Computed values

Crystal; Symmetry; System; Functional; Remark; Activation energy for vacancy-mediated diffusion at equilibrium, referenced to the most stable site [eV]
Au; Fm-3m; dissolved Ni; optB86b-vdW on r²SCAN geometries; the same calculation in r2SCAN missed its lab check on differences between solutes; 1.41
Zr; P63/mmc; dissolved Cd; RPBE on r²SCAN geometries; the same calculation in r2SCAN missed its lab check on differences between solutes; 2.73
molybdenum (Mo); Im3̄m, #229; La impurity; PBEsol on r²SCAN geometries; the same calculation in r2SCAN missed its lab check on differences between solutes; 3.91
Hf; P63/mmc; dissolved Ir; PBEsol on r²SCAN geometries; the same calculation in r2SCAN missed its lab check on differences between solutes; 3.15
osmium (Os); P6₃/mmc, #194; Ta impurity; PBEsol on r²SCAN geometries; the same calculation in r2SCAN missed its lab check on differences between solutes; 6.56
wolfram (W); Im3̄m, #229; Hf impurity; optB86b-vdW on r²SCAN geometries; the same calculation in r2SCAN missed its lab check on differences between solutes; 4.97
aluminium (Al); Fm3̄m, #225; Rh impurity; RPBE on r²SCAN geometries; the same calculation in r2SCAN missed its lab check on differences between solutes; 1.86